Computed values

Task: estimate the DFT-HSE06 result for Sb-for-In substitution in a freestanding monolayer of InSe (remark: a lower bound, as the guest's own compounds aren't counted; not checked against measurements).
Answer: zero-charge defect formation energy, indium-rich growth conditions, solid Sb as reference phase 2.16 eV and zero-charge defect formation energy, selenium-rich growth conditions, solid Sb as reference phase 0.87 eV

Task: estimate the PBE0-D3(BJ)//ωB97X-D3(BJ) result for the complex of HfHI₃ with SiH₃SiH₂I formed when HfI₄ and Si₂H₆ exchange ligands in the gas phase (in the singlet electronic state) (remark: not checked against measurements).
Answer: enthalpy at 298 K with respect to the infinitely separated reactants 59.7 kJ/mol

Q: What does transition-state theory on r2SCAN+rVV10 (no better than guessing on published processes) give for the initial uptake of MoCl5 after the inhibitor aniline (100 Pa; a layer with a one-molecule gap in each cell wherever it stays) on W(110) (bare) against a-Si₃N₄ terminated by NH₂ at 4.3 per nm² and NH at 4.3 per nm² (precursor partial pressure 10 Pa) (remark: this method missed its lab check on sticking probabilities; first steps on ideal surfaces, not a film's selectivity; one patch of a glass that a learned potential made; the slab has a lower form; this approach missed its lab check on selectivity; uptake on Si3N4 may be too high; uptake on W(110) may be too high)?
A: The orders of magnitude by which uptake on W(110) is faster than on Si₃N₄ at 250 °C is 0.0, the orders of magnitude by which uptake on W(110) is faster than on Si₃N₄ at 400 °C is 0.1 and the orders of magnitude by which uptake on W(110) is faster than on Si₃N₄ at 550 °C is 0.5.

Task: estimate the ωB97M-V//ωB97X-D3(BJ) result for Br atom loss from gaseous BBr₃ to form BBr₂ (remark: not checked against measurements).
Answer: BDE(0 K) 4.25 eV

Q: What does r2SCAN+rVV10 give for Ruddlesden-Popper Ca3Hf2O7 ((001) film at -2% biaxial strain, space group Cmc21) (remark: not checked against measurements)?
A: The CN_eff(Hf) is 6, the maximum Hf displacement from the ideal position is 0.10 Å and the maximum O displacement from the ideal position is 0.68 Å.

Task: estimate the r2SCAN+rVV10 result for Lu-substituted wurtzite AlN (33.3% cation-site substitution) ((0001) film, +2% biaxial strain, one Al₃₂Lu₁₆N₄₈ SQS).
Answer: CN_eff(Al) 3.9, d_mean(Al), bond length 1.931 Å, CN_eff(Lu) 4.1, d_mean(Lu), bond length 2.188 Å, CN_eff(N) 3.6 and d_mean(N), bond length 1.979 Å

Task: estimate the HISS result for a Si dangling bond (backed by three Si, a centre of the Pb family) near the interface of HfO₂ on SiO₂ on Si(110) (0.9 Å into the Si from interface 1, the upper (110) face of Si against SiO2, total charge 0, reaction: Si• + H2 → Si-H + H) (remark: one path at one site in one model; the released atom ends up bonded, not free; the same calculation in HSE06 missed its lab check).
Answer: EIS − E(DB⁰) − E(H₂, gas) 0.39 eV, ΔETS vs. DB⁰ + H₂(g) 1.75 eV, final-state energy on the reaction path, measured from the unreacted neutral dangling bond and isolated H₂ 0.82 eV and reaction energy for infinitely separated reactants and products 1.45 eV

Q: What does DFT-r2SCAN give for an O atom (bonded to 1 In and 2 Ga; 2.32 Å from the defect) at an O vacancy (charge +2; the missing O was bonded to 2 In, 1 Ga and 1 Zn; nearest metals In at 2.3 Å, Zn at 2.4 Å, In at 2.4 Å, Ga at 2.7 Å and Zn at 3.2 Å) in melt-quenched amorphous InGaZnO₄ (quench rate 3 K/ps) (remark: not checked against measurements; a learned potential made the glass; without the cell's charged background, about 0.2 eV higher per unit of positive charge; with the core hole its sign may differ)?
A: The O 1s BE shift (initial state only) vs. mean O BE of the defect-free film is 0.21 eV and the initial-state O 1s core-level binding energy shift relative to the same atom in the defect-free structure is 0.38 eV.

Task: estimate the transition-state theory on rev-vdW-DF2//r2SCAN+rVV10 result for the reaction SiMe2(tBu)(NMe2) → SiMe2(tBu)* + NMe2* (SiMe2(tBu)(NMe2) = (tert-butyl)(dimethylamino)dimethylsilane) on clean (0001) facet of Ru (supercell area 1.01 nm², p_gas = 10 Pa) (remark: this method missed its lab check on sticking probabilities; a lower path may exist; crowded by its periodic images; with estimated vibrations).
Answer: log10(r_net / s⁻¹) per site at 150 °C, competing reactions neglected -5.7, log10(r_net / s⁻¹) per site at 250 °C, competing reactions neglected -5.2, log10(r_net / s⁻¹) per site at 350 °C, competing reactions neglected -4.9 and log10(r_net / s⁻¹) per site at 450 °C, competing reactions neglected -4.6

Task: estimate the rev-vdW-DF2 result for BC adsorbed on Al/Sc-terminated Al3Sc(111).
Answer: nearest surface Al distance from adsorbate B 2.03 Å, nearest surface Sc distance from adsorbate B 2.79 Å, nearest surface Al distance from adsorbate C 1.96 Å, nearest surface Sc distance from adsorbate C 2.19 Å and B–C bond distance in the adsorbate 1.44 Å

Q: What does LAK on r2SCAN geometries give for a Ga atom (with a share of the trapped electrons; neighbours O at 1.89, 1.93 and 1.96 Å; nearest metal In at 2.83 Å; 1.55 Å from the defect) at an O vacancy (charge 0; the missing O was bonded to 1 In, 2 Ga and 1 Zn; nearest metals Ga at 1.5 Å, In at 1.9 Å, Zn at 2.0 Å, Ga at 2.4 Å and In at 3.2 Å) in amorphous In-Ga-Zn-O (In:Ga:Zn = 2:1:3) (remark: such values missed their lab check; a learned potential made the glass)?
A: The NQCC C_Q for Ga-71 is -19.7 MHz and the ηQ is 0.45.

Task: estimate the rev-vdW-DF2 result for SiCl₃/PtSi(011), Si-terminated, axes b < a < c.
Answer: net QTAIM charge on the adsorbate -0.19 e, ΔΦ upon adsorption (1 adsorbate per 1.58 nm²) 0.16 eV and harmonic ν_max of the adsorbate 544 cm⁻¹

Task: estimate the DD-RSH-CAM result for the Nb(Ti) defect in rutile TiO₂ (remark: a further charge may be stable; this method missed its lab check).
Answer: highest stable charge state 1 e and lowest stable charge state 0.00 e

Q: What does rev-vdW-DF2 give for a cluster of 5 Co atoms on a WSe₂ monolayer (before reaction with the surface) (remark: the same calculation in r2SCAN+rVV10 missed its lab check; rests on an intact structure that is metastable against reacting with the surface)?
A: The energy of the heaped or upright form less the flat-lying form is -0.88 eV.

Task: estimate the ωB97M-V//ωB97X-D3(BJ) result for the gas-phase ion-pair formation e⁻ + InH(OMe)2 → In(OMe)2⁺ + H⁻ + e⁻ (remark: not checked against measurements).
Answer: 0 K thermochemical limit for the reaction 9.59 eV

Q: What does DD-RSH-CAM give for the Naᵢ defect in cubic Sc₂O₃ (space group Ia3̄, no. 206)?
A: The nearest-neighbour distance dNN of Na (neighbour: O), charge +1 is 2.21 Å and the nearest-neighbour distance dNN of Na (neighbour: O), charge 0 is 2.19 Å.

Task: estimate the RPBE//rev-vdW-DF2 result for loss of one I atom from adsorbed MoOI₄ to the surface, forming MoOI₃* and I*, on Si-terminated Mo₃Si(110).
Answer: activation barrier relative to the adsorbed reactant 0.13 eV and saddle-point energy with respect to the gaseous reactant -2.08 eV

Q: What does r2SCAN+rVV10 give for the reaction O-SiMe3* + ZrCl4 → O-ZrCl3* + SiMe3Cl (inhibitor's displacement; following O-H* + SiMe3(NMe2) → O-SiMe3* + HNMe2; the grafted Si is bonded to one O of the surface) on OH-terminated α-cristobalite SiO₂(101), 4.9 single SiOH/nm² (periodic surface cell, 1.63 nm²)?
A: The q_Bader of the reacting O atom at the TS is -1.55 e, the q_Bader of the reacting Si atom at the TS is 2.82 e, the q_Bader of the reacting Zr atom at the TS is 2.52 e and the q_Bader of the reacting Cl atom at the TS is -0.63 e.

Q: What does B3LYP-D4/C-PCM with no outer waters give for [BiF₂(OH)(H₂O)₂](aq) (distorted square-pyramidal environment, total spin 0)?
A: The highest vibrational wavenumber in the harmonic approximation is 3828 cm⁻¹.

Q: What does ωB97M-V/SMD//B3LYP-D4 give for the third transition state in the aqueous cleavage of the Si-N bond of SiF3-NHSiH3 (a cluster model of silicon nitride) by F⁻ (1 further explicit water, etchant at 1 mol/L, associative path; at this point: Si-N breaks)?
A: The WBI(Si–N_leaving) is 0.05, the IAO-derived charge of the silicon center is 2.03 e and the q_IAO(leaving N) is -1.02 e.

Task: estimate the DFT-HSE06 result for a C(Si)-Zn(Si) pair in c-Si (charge -1, spin 1/2, about Cs symmetry, nucleus: Zn with 1 C at 2.12 Å and 3 Si at 2.42 to 2.53 Å, part of the defect, 2.51 Å from the atom with the most spin) (remark: the isotropic part lacks core polarization).
Answer: isotropic part of the zinc-67 hyperfine coupling -18.2 MHz and ⁶⁷Zn anisotropic hyperfine constant b (A∥ = a + 2b) 8.96 MHz

Q: What does DFT-r2SCAN give for an O atom (bonded to 2 In and 1 Ga; 2.81 Å from the defect) at an O vacancy holding two H (charge +2; as one H on metal and a hydroxyl; the missing O was bonded to 2 In, 1 Ga and 1 Zn; nearest metals In at 2.1 Å, Zn at 2.2 Å, In at 2.2 Å, Ga at 2.4 Å and Ga at 3.7 Å) in amorphous In-Ga-Zn oxide (In:Ga:Zn = 10:1:1) (remark: not checked against measurements; a learned potential made the glass; without the cell's charged background, about 0.2 eV higher per unit of positive charge; with the core hole its sign may differ)?
A: The O 1s BE shift (initial state only) vs. mean O BE of the defect-free film is 0.42 eV and the initial-state O 1s core-level binding energy shift relative to the same atom in the defect-free structure is 0.43 eV.

Q: What does B3LYP-D4/C-PCM with no outer waters give for [In(C₇H₆N₂)(H₂O)₅]³⁺ dissolved in water (octahedral, singlet, ligand bound by 1 ring N, protonated at ring N; ligand, in any protonation state: benzimidazole)?
A: The In–N(ring) bond length is 2.158 Å, the r_min(In–O_water) is 2.215 Å and the In–H2O bond length (max) is 2.223 Å.

Q: What does ωB97X-D3(BJ) give for gaseous SnCl3(NEtMe) (name: trichloro(ethylmethylamido)tin)?
A: The Sn partial atomic charge (Hirshfeld) is 0.58 e, the least positive Hirshfeld charge at a single Cl center is -0.18 e, the maximum Cl partial atomic charge (Hirshfeld) is -0.17 e and the Hirshfeld charge on the NEtMe ligand is -0.06 e.